Ti₂Nb₃ (R-3m) by OFR2 -> near-Fermi-level density of states (DOS, window half-width ≈ 0.2 eV) 1.519 states/eV per atom
TaW₃Rh₂ (Cmmm) by rVV10 -> near-Fermi-level density of states (DOS, window half-width ≈ 0.2 eV) 0.572 states/eV per atom
MnP-type tungsten phosphide (Pnma), ε_[100] = -1%, uniaxial by HSEsol -> near-Fermi-level density of states (DOS, window half-width ≈ 0.2 eV) 0.294 states/eV per atom
Ta₂Li (P2₁/m), under 15 GPa pressure by LDA -> near-Fermi-level density of states (DOS, window half-width ≈ 0.2 eV) 0.773 states/eV per atom
InGa3PBi3 (Pmm2) by SCAN -> near-Fermi-level density of states (DOS, window half-width ≈ 0.2 eV) 0.133 states/eV per atom
CdRh₂Al (Fm-3m) by HISS -> near-Fermi-level density of states (DOS, window half-width ≈ 0.2 eV) 0.237 states/eV per atom, ⟨vF⟩ 9.480 10⁵ m/s, G_VRH 80.62 GPa, aggregate Young's modulus Y (VRH) 212.2 GPa, C11 292.1 GPa, C12 142.8 GPa
C15 YIr₂ by AM05+U -> near-Fermi-level density of states (DOS, window half-width ≈ 0.2 eV) 0.670 states/eV per atom
In₄NAs₃ (P3m1), under 6 GPa pressure by LDA -> near-Fermi-level density of states (DOS, window half-width ≈ 0.2 eV) 0.101 states/eV per atom
Sc3Pd2Zn (P4/mmm) by rev-vdW-DF2 (remark: doubtful: the average over energy may be far from the value at the Fermi level itself, and can even change the other way) -> near-Fermi-level density of states (DOS, window half-width ≈ 0.2 eV) 0.652 states/eV per atom
CaLaNi₂As₂ (P-3m1) by MS2 -> near-Fermi-level density of states (DOS, window half-width ≈ 0.2 eV) 0.369 states/eV per atom
Y₄PAsBi₂ (P2/m) by r2SCAN+SOC -> near-Fermi-level density of states (DOS, window half-width ≈ 0.2 eV) 0.173 states/eV per atom
Zr₃Pb (P6₃/mmc), keeping the Zr₃Ga lattice by TASK -> near-Fermi-level density of states (DOS, window half-width ≈ 0.2 eV) 0.682 states/eV per atom
Ta2W3IrAl2 (P4mm) by vdW-DF-cx -> near-Fermi-level density of states (DOS, window half-width ≈ 0.2 eV) 0.642 states/eV per atom
YZrAl₆ (P-6m2) by r2SCAN+SOC -> near-Fermi-level density of states (DOS, window half-width ≈ 0.2 eV) 0.186 states/eV per atom
HfPtGe₂ (P4/nmm) by HSE06 -> near-Fermi-level density of states (DOS, window half-width ≈ 0.2 eV) 0.381 states/eV per atom, G_VRH 66.30 GPa, aggregate Young's modulus Y (VRH) 171.1 GPa, C11 189.9 GPa, C12 89.57 GPa, C13 115.6 GPa
α-molybdenum monoboride, +1.6% (100) biaxial strain, out-of-plane dimension fixed by PBEsol -> near-Fermi-level density of states (DOS, window half-width ≈ 0.2 eV) 0.350 states/eV per atom, total energy per atom referenced to zero strain 12.19 meV per atom, mean in-plane stress σ∥ (positive = tensile) 11.55 GPa
AuSn2 (Fm-3m) by HISS -> near-Fermi-level density of states (DOS, window half-width ≈ 0.2 eV) 0.465 states/eV per atom
Zr₂VCN₂ (Cm) by HSE06 -> near-Fermi-level density of states (DOS, window half-width ≈ 0.2 eV) 0.566 states/eV per atom
HfMoGa (I4mm) by vdW-DF3-opt2 -> near-Fermi-level density of states (DOS, window half-width ≈ 0.2 eV) 0.990 states/eV per atom, ⟨vF⟩ 2.448 10⁵ m/s
WTi3Si3Ge (Pm) by PBEsol -> near-Fermi-level density of states (DOS, window half-width ≈ 0.2 eV) 0.517 states/eV per atom, G_VRH 65.68 GPa, aggregate Young's modulus Y (VRH) 173.4 GPa, Poisson's ratio (Hill) 0.320, vL (polycrystal) 6.039 km s⁻¹, transverse wave speed cT in a polycrystalline solid 3.107 km s⁻¹
TaS₂ (tantalum(IV) sulfide) (R-3m), ε_[1-100] = -1.6%, uniaxial by LDA -> near-Fermi-level density of states (DOS, window half-width ≈ 0.2 eV) 0.461 states/eV per atom, ⟨vF⟩ 5.601 10⁵ m/s, total energy per atom referenced to zero strain 2.714 meV per atom, stress along the uniaxial loading direction (positive for tension) -2.868 GPa
IrCu (P4/nmm) by r2SCAN -> near-Fermi-level density of states (DOS, window half-width ≈ 0.2 eV) 0.648 states/eV per atom, ⟨vF⟩ 3.520 10⁵ m/s, G_VRH 111.1 GPa, aggregate Young's modulus Y (VRH) 288.3 GPa, C11 421.2 GPa, C12 164.4 GPa
Ge₂MnSe₄ (R-3m), under 3 GPa pressure by rVV10 -> near-Fermi-level density of states (DOS, window half-width ≈ 0.2 eV) 0.415 states/eV per atom, spin polarisation of the electronic states near the Fermi level -35.71 %, maximum site-projected spin moment 2.818 μB
ZrRuNiZn (Pmmm) by r2SCAN -> near-Fermi-level density of states (DOS, window half-width ≈ 0.2 eV) 0.199 states/eV per atom, ⟨vF⟩ 4.607 10⁵ m/s, isotropically averaged Drude plasma energy 2.942 eV, directionally averaged resistivity–mean free path product 31.06 10⁻¹⁶ Ω m²